Relaxed structures from a DFT study of an adlayer of atomic Ni on Al-terminated NiAl(100)

They can include metastable forms and reference structures, such as a clean host or a free molecule. Learned potentials proposed many of the starting structures, and made any amorphous part.

A slab (Al48Ni56, net moment 3.8 μB), relaxed in rev-vdW-DF2 with the first 48 atoms held:
104
Lattice="10.3862 0 0 -3.9947 9.5872 0 0 0 25" pbc="T T F"
Al 1.997 0.4 6
Al 5.992 1.198 6
Al -0.399 1.997 6
Al 3.595 2.796 6
Al 7.59 3.595 6
Al 1.198 4.394 6
Al 5.193 5.193 6
Al -1.198 5.992 6
Al 2.796 6.791 6
Al 6.791 7.59 6
Al 0.399 8.389 6
Al 4.394 9.188 6
Ni 0 0 7.44
Ni 3.995 0.799 7.44
Ni 7.989 1.598 7.44
Ni 1.598 2.397 7.44
Ni 5.593 3.196 7.44
Ni -0.799 3.995 7.44
Ni 3.196 4.794 7.44
Ni 7.19 5.593 7.44
Ni 0.799 6.392 7.44
Ni 4.794 7.19 7.44
Ni -1.598 7.989 7.44
Ni 2.397 8.788 7.44
Al 1.997 0.4 8.881
Al 5.992 1.198 8.881
Al -0.399 1.997 8.881
Al 3.595 2.796 8.881
Al 7.59 3.595 8.881
Al 1.198 4.394 8.881
Al 5.193 5.193 8.881
Al -1.198 5.992 8.881
Al 2.796 6.791 8.881
Al 6.791 7.59 8.881
Al 0.399 8.389 8.881
Al 4.394 9.188 8.881
Ni 0 0 10.321
Ni 3.995 0.799 10.321
Ni 7.989 1.598 10.321
Ni 1.598 2.397 10.321
Ni 5.593 3.196 10.321
Ni -0.799 3.995 10.321
Ni 3.196 4.794 10.321
Ni 7.19 5.593 10.321
Ni 0.799 6.392 10.321
Ni 4.794 7.19 10.321
Ni -1.598 7.989 10.321
Ni 2.397 8.788 10.321
Al 1.219 4.392 11.736
Al 5.203 5.185 11.743
Al -1.229 5.997 11.737
Al 2.798 6.783 11.725
Al 6.789 7.592 11.741
Al 0.401 8.412 11.734
Al 1.978 0.409 11.759
Al 5.987 1.212 11.763
Al -0.392 1.994 11.761
Al 3.606 2.794 11.758
Al 7.586 3.577 11.757
Al 4.402 9.177 11.752
Ni -0.786 4.034 13.118
Ni 0.758 6.414 13.076
Ni 4.795 7.155 13.132
Ni -1.594 7.997 13.134
Ni 2.411 8.771 13.148
Ni 3.956 0.796 13.179
Ni 8.01 1.54 13.167
Ni 1.628 2.413 13.188
Ni 5.579 3.241 13.204
Ni 3.245 4.798 13.173
Ni 7.17 5.588 13.18
Ni 6.375 9.57 13.213
Al 2.729 6.772 14.547
Al 5.952 1.166 14.6
Al -0.362 2.03 14.643
Al 7.683 3.599 14.601
Al 1.157 4.493 14.559
Al 6.855 7.56 14.595
Al 0.346 8.311 14.635
Al 2.015 0.468 14.706
Al 3.6 2.775 14.705
Al -1.162 6.048 14.716
Al 4.403 8.915 14.806
Al 5.14 5.393 14.861
Ni 7.994 1.48 15.743
Ni 5.7 3.248 15.818
Ni -0.746 4.06 16.003
Ni 0.923 6.411 16.019
Ni -1.702 8.078 16.042
Ni 2.244 8.79 16.032
Ni -3.95 9.565 15.986
Ni 4.085 0.563 16.064
Ni 1.495 2.728 16.062
Ni 3.014 4.74 16.051
Ni 7.332 5.476 16.076
Ni 3.656 6.953 16.672
Ni 5.925 7.338 16.722
Ni 3.739 2.669 17.132
Ni 1.99 0.763 17.177
Ni 6.085 1.33 17.203
Ni -0.53 1.942 17.193
Ni 7.665 3.32 17.218
Ni 5.141 5.065 17.239
Ni 4.352 9.237 17.229

A slab (Al48Ni56, net moment 4.5 μB), relaxed in rev-vdW-DF2 with the first 48 atoms held:
104
Lattice="10.3862 0 0 -3.9947 9.5872 0 0 0 25" pbc="T T F"
Al 1.997 0.4 6
Al 5.992 1.198 6
Al -0.399 1.997 6
Al 3.595 2.796 6
Al 7.59 3.595 6
Al 1.198 4.394 6
Al 5.193 5.193 6
Al -1.198 5.992 6
Al 2.796 6.791 6
Al 6.791 7.59 6
Al 0.399 8.389 6
Al 4.394 9.188 6
Ni 0 0 7.44
Ni 3.995 0.799 7.44
Ni 7.989 1.598 7.44
Ni 1.598 2.397 7.44
Ni 5.593 3.196 7.44
Ni -0.799 3.995 7.44
Ni 3.196 4.794 7.44
Ni 7.19 5.593 7.44
Ni 0.799 6.392 7.44
Ni 4.794 7.19 7.44
Ni -1.598 7.989 7.44
Ni 2.397 8.788 7.44
Al 1.997 0.4 8.881
Al 5.992 1.198 8.881
Al -0.399 1.997 8.881
Al 3.595 2.796 8.881
Al 7.59 3.595 8.881
Al 1.198 4.394 8.881
Al 5.193 5.193 8.881
Al -1.198 5.992 8.881
Al 2.796 6.791 8.881
Al 6.791 7.59 8.881
Al 0.399 8.389 8.881
Al 4.394 9.188 8.881
Ni 0 0 10.321
Ni 3.995 0.799 10.321
Ni 7.989 1.598 10.321
Ni 1.598 2.397 10.321
Ni 5.593 3.196 10.321
Ni -0.799 3.995 10.321
Ni 3.196 4.794 10.321
Ni 7.19 5.593 10.321
Ni 0.799 6.392 10.321
Ni 4.794 7.19 10.321
Ni -1.598 7.989 10.321
Ni 2.397 8.788 10.321
Al 1.977 0.412 11.745
Al 5.991 1.196 11.738
Al 3.584 2.801 11.742
Al 7.602 3.613 11.746
Al 2.816 6.777 11.746
Al 0.387 8.368 11.73
Al 4.403 9.18 11.743
Al -0.397 1.999 11.759
Al 1.209 4.387 11.762
Al 5.193 5.197 11.76
Al -1.194 5.997 11.754
Al 6.78 7.598 11.762
Ni 3.991 0.773 13.101
Ni 7.973 1.595 13.128
Ni 5.596 3.179 13.126
Ni 2.376 8.776 13.104
Ni -0.005 0.017 13.206
Ni 1.589 2.382 13.202
Ni -0.768 3.989 13.184
Ni 3.211 4.793 13.207
Ni 7.175 5.621 13.181
Ni 0.865 6.385 13.164
Ni 4.783 7.18 13.201
Ni -1.628 8.048 13.163
Al -1.142 6.071 14.549
Al 3.681 2.69 14.565
Al 7.537 3.522 14.595
Al 0.442 8.451 14.592
Al 4.264 9.227 14.571
Al 1.943 0.388 14.707
Al 5.967 1.158 14.711
Al -0.375 1.999 14.711
Al 1.237 4.422 14.709
Al 5.188 5.216 14.706
Al 2.806 6.733 14.708
Al 6.802 7.643 14.707
Ni -0.897 4.085 15.819
Ni 7.313 5.551 15.808
Ni 3.915 0.751 16.008
Ni 7.957 1.617 16.027
Ni 5.611 3.166 16.023
Ni 0.708 6.586 16.045
Ni -1.387 7.978 16.039
Ni 2.384 8.692 16.01
Ni 1.853 2.438 16.062
Ni 3.343 4.403 16.113
Ni 4.737 7.429 16.057
Ni 5.966 9.568 16.124
Ni 1.629 0.3 17.114
Ni -0.261 2.193 17.149
Ni 1.096 4.491 17.139
Ni 5.332 5.38 17.149
Ni 2.845 6.412 17.119
Ni 6.92 7.532 17.143
Ni 7.651 3.723 17.274
Ni -1.256 5.911 17.298

A slab (Al48Ni56, net moment 3.8 μB), relaxed in rev-vdW-DF2 with the first 48 atoms held:
104
Lattice="10.3862 0 0 -3.9947 9.5872 0 0 0 25" pbc="T T F"
Al 1.997 0.4 6
Al 5.992 1.198 6
Al -0.399 1.997 6
Al 3.595 2.796 6
Al 7.59 3.595 6
Al 1.198 4.394 6
Al 5.193 5.193 6
Al -1.198 5.992 6
Al 2.796 6.791 6
Al 6.791 7.59 6
Al 0.399 8.389 6
Al 4.394 9.188 6
Ni 0 0 7.44
Ni 3.995 0.799 7.44
Ni 7.989 1.598 7.44
Ni 1.598 2.397 7.44
Ni 5.593 3.196 7.44
Ni -0.799 3.995 7.44
Ni 3.196 4.794 7.44
Ni 7.19 5.593 7.44
Ni 0.799 6.392 7.44
Ni 4.794 7.19 7.44
Ni -1.598 7.989 7.44
Ni 2.397 8.788 7.44
Al 1.997 0.4 8.881
Al 5.992 1.198 8.881
Al -0.399 1.997 8.881
Al 3.595 2.796 8.881
Al 7.59 3.595 8.881
Al 1.198 4.394 8.881
Al 5.193 5.193 8.881
Al -1.198 5.992 8.881
Al 2.796 6.791 8.881
Al 6.791 7.59 8.881
Al 0.399 8.389 8.881
Al 4.394 9.188 8.881
Ni 0 0 10.321
Ni 3.995 0.799 10.321
Ni 7.989 1.598 10.321
Ni 1.598 2.397 10.321
Ni 5.593 3.196 10.321
Ni -0.799 3.995 10.321
Ni 3.196 4.794 10.321
Ni 7.19 5.593 10.321
Ni 0.799 6.392 10.321
Ni 4.794 7.19 10.321
Ni -1.598 7.989 10.321
Ni 2.397 8.788 10.321
Al 5.985 1.196 11.725
Al 3.584 2.803 11.743
Al 5.195 5.191 11.742
Al 2.813 6.764 11.737
Al 0.39 8.407 11.735
Al 4.416 9.198 11.734
Al 1.991 0.409 11.757
Al -0.385 1.998 11.763
Al 7.576 3.598 11.752
Al 1.183 4.383 11.757
Al -1.205 5.998 11.761
Al 6.807 7.576 11.76
Ni 7.97 1.603 13.149
Ni 5.56 3.183 13.131
Ni 0.831 6.418 13.118
Ni 4.799 7.197 13.134
Ni 2.434 8.758 13.076
Ni 3.979 0.845 13.172
Ni 1.644 2.402 13.204
Ni -0.861 3.991 13.166
Ni 3.198 4.772 13.18
Ni 7.18 5.57 13.212
Ni -1.595 8.025 13.187
Ni 6.403 9.552 13.18
Al 6.001 1.127 14.546
Al -0.413 1.95 14.604
Al 1.163 4.48 14.603
Al 5.141 5.241 14.594
Al -1.183 6.041 14.64
Al 0.507 8.389 14.558
Al 4.344 9.108 14.637
Al 1.975 0.396 14.705
Al 2.835 6.846 14.719
Al 6.847 7.632 14.706
Al 7.328 3.495 14.809
Al 3.804 2.824 14.861
Ni -0.918 3.958 15.74
Ni 1.612 2.516 15.819
Ni 4.015 0.61 16.05
Ni 8.05 1.456 16.034
Ni 7.155 5.624 15.984
Ni 0.837 6.467 16.003
Ni 4.918 7.125 16.044
Ni 2.366 8.911 16.02
Ni 3.033 4.875 16.076
Ni -1.254 8.022 16.058
Ni 6.141 9.579 16.067
Ni 5.812 2.051 16.671
Ni 5.295 4.294 16.72
Ni 1.826 0.481 17.134
Ni -0.314 2.137 17.198
Ni 3.502 2.696 17.242
Ni 7.651 3.572 17.233
Ni 0.91 4.357 17.215
Ni -1.199 5.854 17.195
Ni 7.132 7.719 17.179

A slab (Al48Ni59, net moment 5.3 μB), relaxed in rev-vdW-DF2 with the first 48 atoms held:
107
Lattice="10.3862 0 0 -3.9947 9.5872 0 0 0 25" pbc="T T F"
Al 1.997 0.4 6
Al 5.992 1.198 6
Al -0.399 1.997 6
Al 3.595 2.796 6
Al 7.59 3.595 6
Al 1.198 4.394 6
Al 5.193 5.193 6
Al -1.198 5.992 6
Al 2.796 6.791 6
Al 6.791 7.59 6
Al 0.399 8.389 6
Al 4.394 9.188 6
Ni 0 0 7.44
Ni 3.995 0.799 7.44
Ni 7.989 1.598 7.44
Ni 1.598 2.397 7.44
Ni 5.593 3.196 7.44
Ni -0.799 3.995 7.44
Ni 3.196 4.794 7.44
Ni 7.19 5.593 7.44
Ni 0.799 6.392 7.44
Ni 4.794 7.19 7.44
Ni -1.598 7.989 7.44
Ni 2.397 8.788 7.44
Al 1.997 0.4 8.881
Al 5.992 1.198 8.881
Al -0.399 1.997 8.881
Al 3.595 2.796 8.881
Al 7.59 3.595 8.881
Al 1.198 4.394 8.881
Al 5.193 5.193 8.881
Al -1.198 5.992 8.881
Al 2.796 6.791 8.881
Al 6.791 7.59 8.881
Al 0.399 8.389 8.881
Al 4.394 9.188 8.881
Ni 0 0 10.321
Ni 3.995 0.799 10.321
Ni 7.989 1.598 10.321
Ni 1.598 2.397 10.321
Ni 5.593 3.196 10.321
Ni -0.799 3.995 10.321
Ni 3.196 4.794 10.321
Ni 7.19 5.593 10.321
Ni 0.799 6.392 10.321
Ni 4.794 7.19 10.321
Ni -1.598 7.989 10.321
Ni 2.397 8.788 10.321
Al -0.386 2.007 11.747
Al 7.578 3.585 11.749
Al -1.212 5.999 11.742
Al 2.782 6.781 11.736
Al 6.794 7.59 11.727
Al 0.414 8.399 11.74
Al 4.406 9.179 11.741
Al 2 0.398 11.754
Al 5.988 1.205 11.76
Al 3.594 2.794 11.754
Al 1.202 4.391 11.762
Al 5.19 5.196 11.75
Ni 4.779 7.186 13.14
Ni -1.573 7.993 13.148
Ni 3.974 0.777 13.201
Ni 8.027 1.54 13.153
Ni 1.637 2.367 13.184
Ni 5.545 3.236 13.183
Ni -0.828 4.052 13.16
Ni 3.216 4.811 13.195
Ni 7.17 5.619 13.168
Ni 0.748 6.411 13.171
Ni 2.442 8.77 13.168
Ni -3.978 9.557 13.168
Al -0.351 1.963 14.545
Al 7.535 3.627 14.545
Al 6.08 1.173 14.58
Al 1.114 4.427 14.606
Al 2.816 6.803 14.591
Al 6.789 7.588 14.551
Al 0.37 8.371 14.629
Al 3.587 2.799 14.663
Al 2.062 0.313 14.78
Al 5.131 5.302 14.799
Al -1.196 6.105 14.781
Al 4.41 9.046 14.802
Ni 8.096 1.666 15.819
Ni -0.919 3.911 15.838
Ni 1.533 2.446 15.923
Ni 5.636 3.142 15.908
Ni 4.247 0.866 16.011
Ni 2.964 4.731 16.033
Ni 0.026 0.097 16.094
Ni 7.205 5.507 16.089
Ni 1.068 6.417 16.118
Ni 2.185 8.788 16.082
Ni -2.35 7.838 16.518
Ni 5.668 7.371 16.6
Ni 3.432 6.93 16.885
Ni -0.136 8.28 16.97
Ni 2.201 0.523 17.204
Ni 3.595 2.788 17.243
Ni 5.041 5.08 17.207
Ni -1.007 5.928 17.186
Ni 4.256 9.275 17.206
Ni 6.261 1.294 17.303
Ni -0.459 2.11 17.331
Ni 7.617 3.465 17.321
Ni 0.925 4.309 17.299

A slab (Al48Ni59, net moment 5.3 μB), relaxed in rev-vdW-DF2 with the first 48 atoms held:
107
Lattice="10.3862 0 0 -3.9947 9.5872 0 0 0 25" pbc="T T F"
Al 1.997 0.4 6
Al 5.992 1.198 6
Al -0.399 1.997 6
Al 3.595 2.796 6
Al 7.59 3.595 6
Al 1.198 4.394 6
Al 5.193 5.193 6
Al -1.198 5.992 6
Al 2.796 6.791 6
Al 6.791 7.59 6
Al 0.399 8.389 6
Al 4.394 9.188 6
Ni 0 0 7.44
Ni 3.995 0.799 7.44
Ni 7.989 1.598 7.44
Ni 1.598 2.397 7.44
Ni 5.593 3.196 7.44
Ni -0.799 3.995 7.44
Ni 3.196 4.794 7.44
Ni 7.19 5.593 7.44
Ni 0.799 6.392 7.44
Ni 4.794 7.19 7.44
Ni -1.598 7.989 7.44
Ni 2.397 8.788 7.44
Al 1.997 0.4 8.881
Al 5.992 1.198 8.881
Al -0.399 1.997 8.881
Al 3.595 2.796 8.881
Al 7.59 3.595 8.881
Al 1.198 4.394 8.881
Al 5.193 5.193 8.881
Al -1.198 5.992 8.881
Al 2.796 6.791 8.881
Al 6.791 7.59 8.881
Al 0.399 8.389 8.881
Al 4.394 9.188 8.881
Ni 0 0 10.321
Ni 3.995 0.799 10.321
Ni 7.989 1.598 10.321
Ni 1.598 2.397 10.321
Ni 5.593 3.196 10.321
Ni -0.799 3.995 10.321
Ni 3.196 4.794 10.321
Ni 7.19 5.593 10.321
Ni 0.799 6.392 10.321
Ni 4.794 7.19 10.321
Ni -1.598 7.989 10.321
Ni 2.397 8.788 10.321
Al 1.983 0.389 11.738
Al 5.992 1.199 11.726
Al -0.385 2.008 11.738
Al 3.607 2.789 11.741
Al 5.206 5.203 11.747
Al 2.784 6.782 11.747
Al 4.382 9.195 11.741
Al 7.592 3.593 11.751
Al 1.194 4.399 11.76
Al -1.199 5.992 11.755
Al 6.796 7.585 11.761
Al 0.397 8.391 11.751
Ni 3.975 0.795 13.142
Ni 8.009 1.602 13.142
Ni 10.338 0.018 13.17
Ni 1.646 2.378 13.169
Ni 5.61 3.167 13.167
Ni -0.82 3.974 13.198
Ni 3.229 4.736 13.155
Ni 7.233 5.557 13.184
Ni 0.756 6.428 13.182
Ni 4.761 7.248 13.156
Ni -1.576 8.009 13.198
Ni 2.379 8.817 13.166
Al 5.993 1.198 14.549
Al 5.243 5.159 14.546
Al 2.745 6.825 14.542
Al 2.023 0.415 14.609
Al -0.425 1.982 14.611
Al 1.283 4.366 14.589
Al 6.704 7.618 14.592
Al -1.198 5.992 14.663
Al 3.603 2.671 14.79
Al 7.653 3.498 14.788
Al 0.338 8.486 14.789
Al 4.387 9.313 14.789
Ni 3.304 4.869 15.827
Ni 4.679 7.115 15.829
Ni 7.135 5.643 15.916
Ni 0.857 6.339 15.914
Ni -0.556 4.058 16.019
Ni -1.84 7.927 16.02
Ni 0.237 0.011 16.093
Ni 1.364 2.389 16.091
Ni 5.6 3.286 16.093
Ni 2.393 8.695 16.094
Ni 4.81 0.964 16.558
Ni 7.181 1.432 16.555
Ni 2.583 0.525 16.926
Ni 9.406 1.874 16.93
Ni 3.432 2.873 17.197
Ni 7.771 3.715 17.205
Ni -1.197 5.992 17.239
Ni 0.221 8.268 17.205
Ni 4.561 9.113 17.197
Ni 1.468 4.482 17.303
Ni 5.148 5.314 17.323
Ni 2.838 6.667 17.327
Ni 6.52 7.501 17.3
